DFT-PBEsol run on HfMoN₂ (P6̄m2) finished: heat of formation = -1.00 eV per atom
PBE+U run on SrCoCrF₇ (C2) finished: heat of formation = -3.18 eV per atom
DFT (r2SCAN) run on Pb3SnTi2O9 (Cmmm) finished: heat of formation = -2.24 eV per atom
DFT-PBE run on GaLuO₃ (C2/m) finished: heat of formation = -2.78 eV per atom